| Crystal | Space group | Theory | Remark | Result |
|---|---|---|---|---|
| ZnHg$_{2}$Te$_{3}$ | I2$_{1}$2$_{1}$2$_{1}$, #24 | Stillinger-Weber (force field) | - | cell volume per atom 30.0 Å^3/atom |
| Cd$_{3}$HgZn$_{2}$Se$_{6}$ | Cm, #8 | Stillinger-Weber (force field) | - | incompressibility 58 GPa |
| Co$_{2}$PdPt$_{5}$ | I4/mmm, #139 | HSE06 | - | magnetic moment per atom 0.88 μ_B/atom |
| SnSiGe$_{5}$C | Pm, #6 | LDA | doubtful: it includes the strain energy of another functional's geometry | E$_{f}$ 0.35 eV per atom |